Calculated properties

freestanding Hf0.5Zr0.5O2 membrane with (010) faces and 6 cation layers, derived from the antipolar orthorhombic Pbca polymorph, indexed on a 10.0 × 5.2 × 5.1 Å cell, Hf and Zr in alternate planes, at +3% biaxial strain, bare; LDA on r²SCAN+rVV10 geometries (remark: not checked against measurements; it may have no barrier to the lower form; only metastable); magnitude of the difference between its faces' vacuum levels: 0.03 eV
a free-standing (110) film of 8 cation layers cut from monoclinic (P21/c) HfO2, with 3 HCl taken up on each face per 38 Å² cell; LDA on r²SCAN+rVV10 geometries (remark: not checked against measurements; sensitive to the arrangement of H); magnitude of the difference between its faces' vacuum levels: 0.01 eV
a free-standing (111) film of 5 cation layers cut from cubic (Fm-3m) ZrO2, with 2 H2O taken up on each face per 45 Å² cell; PBEsol on r²SCAN+rVV10 geometries (remark: not checked against measurements; the film left that phase as it relaxed, and what it became depends on the search; sensitive to the arrangement of H); magnitude of the difference between its faces' vacuum levels: 0.00 eV
Pbcn TiO2 (100) slab model (α-PbO2 prototype, 6 cation layers, no substrate), indexed on a 4.5 × 5.5 × 4.9 Å cell, with 1 HF taken up on each face per 27 Å² cell; PBEsol on r²SCAN+rVV10 geometries (remark: not checked against measurements; sensitive to the arrangement of H); magnitude of the difference between its faces' vacuum levels: 0.01 eV